Calculations on AgAl$_3$Sb$_2$Te$_2$ [No. 115] with r2SCAN+rVV10 yield an elastic shear modulus of 22 GPa and an elastic modulus of 58 GPa.